Calculated properties

tetragonal ordered TlCd0.5Zn0.5F3 [No. 123] (at 8 GPa) was studied in PBEsol+U, where its volume equals 14.1 Å³/atom.
Within PBEsol, hexagonal GaPdNb [No. 194] is found to have a density of states within about 0.2 eV of the Fermi level of 0.586 states/eV per atom, a shear modulus (Hill average) of 69.20 GPa, a Young's modulus (Hill average) of 184.6 GPa, an elastic constant C11 of 317.9 GPa, an elastic constant C12 of 141.7 GPa and an elastic constant C13 of 122.2 GPa.
Within r2SCAN, Pb4SnS3Se2 [Imm2] (-3% biaxial strain in the (100) plane) is found to have an energy relative to the unstrained cell of 16.93 meV/atom and a mean in-plane stress, positive in tension of -3.453 GPa.
orthorhombic ordered TlOCl0.5I0.5 [No. 25] was studied in vdW-DF2, where its volume equals 26.3 Å³/atom.
Within HSE06, orthorhombic ZrGeO4 [No. 65] (+0.8% biaxial strain in the (010) plane) is found to have a longest distance from Ge to its first shell of neighbours of 1.961 Å and a strain normal to the (010) plane of -0.160 %.
hexagonal ZnCaOTe [No. 186] was studied in HSE06, where its density equals 4.785 g/cm³, its mean distance to the nearest neighbour equals 2.201 Å, its lattice constant a equals 4.039 Å, its lattice constant c equals 12.23 Å and its mean distance from the Te site to its 3 nearest neighbours equals 2.614 Å.
trigonal GeBi4STe6 [No. 164] was studied in LDA (remark: doubtful: it includes the strain energy of another functional's geometry), where its formation energy equals -0.22 eV/atom.
tetragonal AlTa [No. 141] was studied in optB86b-vdW, where its density of states within about 0.2 eV of the Fermi level equals 0.589 states/eV per atom and its mean Fermi velocity equals 4.849 10⁵ m/s.
trigonal BeSrSbH [No. 156] was studied in r2SCAN, where its lowest optical phonon at the zone centre (negative if imaginary) equals 121.4 cm⁻¹.
InGaAl2N4 [Amm2] was studied in PBEsol, where its volume equals 11.9 Å³/atom.
Within PET-MAD-S 1.6 (machine-learned potential), orthorhombic Sn4Ru3IrLa2Ca2 [No. 42] is found to have a volume of 24.4 Å³/atom.
Within r²SCAN+D3(BJ), tetragonal ScRbO2 [No. 122] (at 3 GPa) (remark: without LO-TO splitting) is found to have a highest zone-center phonon of 754 cm-1.
cubic ScLuIn6O2 [No. 225] (on the lattice of Y6LuScO2) was studied in rev-vdW-DF2, where its density of states within about 0.2 eV of the Fermi level equals 0.795 states/eV per atom.
Within r²SCAN+SOC, orthorhombic Al3PtTi2 [No. 65] is found to have a volume of 15.3 Å³/atom.
orthorhombic B2NP [No. 26] was studied in GFN1-xTB (tight binding), where its volume equals 8.8 Å³/atom.
trigonal PdLiCsF6 [No. 149] was studied in HSE06, where its computed smallest direct gap equals 4.576 eV.